Calculated properties

Formula & Symmetry & Case & Functional & Remark & Step formation energy per period [meV] & Step formation energy per length [meV/Å] \\
\hline
Co & P6₃/mmc, No. 194 & [0001] step on the (101̄0) surface, unreconstructed, terrace ending in a close pair of planes, one layer high, from the vicinal (3-1-20) surface with terraces 6.1 Å wide, lowest-energy edge termination in PBEsol, whose least coordinated atom is Co with 7 neighbours & RPBE on rescaled PBEsol geometries & the same calculation in r2SCAN+rVV10 missed its lab check & 487 & 119.7 \\